{"compound": "monoclinic beryllium zinc mercury telluride Be₂Zn₅Hg₃Te₁₀", "space_group": "Pm", "method": "DFT (r2SCAN)", "V/N [A^3/atom]": 29.3}
{"compound": "La2BiO2", "space_group": "I4/mmm", "system": "Nb substituting for La, 1 in 10", "method": "DFT (r2SCAN)", "lattice parameter a [angstrom]": 4.055, "unit-cell parameter c [angstrom]": 13.66, "mean dopant–neighbour distance over the 4 closest atoms [angstrom]": 1.982, "change in average atomic volume [%]": -5.047}